First-principles data

GaBe₈Zn₃Te₁₂ (space group P1, triclinic)
functional: r2SCANh
theoretical band-gap energy: 1.49 eV